Computed values

Crystal, System, Theory, Remark, "Initial-state part of the Al 2p3/2 shift (relative to Al bonded to 3 C in gaseous AlMe3, after adding the adsorbate-free surface's work function) [eV]"
TiN(111) with a full NH adlayer extending the nitrogen sublattice, "Al atom (bonded to 3 C, and to N of the surface) of intact adsorbed AlMe3, coverage 1.08 per nm²", r²SCAN ΔSCF on r²SCAN+rVV10 geometries, not checked against measurements; an idealized termination, -2.17